Calculated properties

Crystal  Space group  System  Theory  Remark  γ_surf [J/m²]
Na5WSbSe8  C2  (130) surface  DFT-r2SCAN  -  0.20
CsGe2PdRb  P-1, no. 2  (10-1) surface plane  DFT-PBEsol  -  0.35
Ba2LiOs6Si6Y2  I4/mmm, no. 139  (001) surface plane  DFT-r2SCAN  -  0.32
Al4O7Sr  C2/c, no. 15  (100) surface plane  DFT-r2SCAN  -  1.23
Al3Ca2GaO8  Pm, no. 6  (001) surface plane  DFT-r2SCAN  -  1.21
Ag2CsF5H4I4K2  P-42m, no. 111  (100) surface plane  DFT-r2SCAN  -  0.16
As2CoFeTaTi  Pmm2, no. 25  (111) surface plane, non-spin-polarized  DFT-r2SCAN  may be polar  2.42
Hg16Li4Mn2Se32Zn13  Cmm2, no. 35  (110) surface plane  r2SCAN+rVV10  -  0.48
GdSc23Te12S24  Pmm2  (101) surface  r2SCAN+rVV10  -  0.61
Mg3Mo2O9  Pnma, no. 62  (103) surface plane  DFT-r2SCAN  perhaps lowered by a distortion  0.55
BeP4Zn  P43, no. 78  (001) surface plane  DFT-r2SCAN  -  0.71
AgCl4Nd  P4/nbm, no. 125  (100) surface plane  r2SCAN+rVV10  -  0.43
O8Ru2TaW  Imm2, no. 44  (100) surface plane  DFT-r2SCAN  -  1.25
LiTaO2  Cm  (010) surface  DFT-r2SCAN  -  1.64
CuF3Sr2Te  P4/nmm, no. 129  (203) surface plane  DFT-r2SCAN  -  0.52
GdPb11SbTe17  P1, no. 1  (100) surface plane  r2SCAN+rVV10  may be polar  0.40
CaLi4Mg2N6Si2  P-1, no. 2  (010) surface plane  DFT-r2SCAN  -  1.30
Cu5La6Sb8  P2221, no. 17  (012) surface plane  DFT-r2SCAN  -  0.96
Ga3N13P6  R3m, no. 160  (0001) surface plane  DFT-r2SCAN  may be polar  1.88
Ga8Al8GeSi3Sb8Te4  P222  (012) surface  r2SCAN+rVV10  -  0.81
Ir3Ni  I4/mmm, no. 139  (112) surface plane  DFT-r2SCAN  -  2.37
C4LiNa3O8  P1, no. 1  (-111) surface plane  DFT-r2SCAN  -  0.30
Al2O5Si  C2/c, no. 15  (001) surface plane  DFT-r2SCAN  -  1.56
As3B4P  I-42m, no. 121  (211) surface plane  DFT-r2SCAN  -  1.72